Calculated properties

* VZrSe4 (Pc), (010) slab, slab thickness = 6.3 Å: PBEsol E_vac − EF 5.30 eV
* Ag2Na (Fd-3m), neutral Ag monovacancy (V_Ag), supercell of 24 atoms, under silver-rich conditions: PBE+D3(BJ) (remark: doubtful: it includes the strain energy of another functional's geometry) defect formation enthalpy ΔHf 0.96 eV
* Al, thin film exposing the (111) face, thickness ~12 Å, In replacing the outermost Al atoms: LDA computed bandgap energy 0.00 eV
* 1T-PtSe2 (P-3m1), sheet, 4 layers: PBE+D3(BJ) (remark: doubtful) E_vac − EF 4.69 eV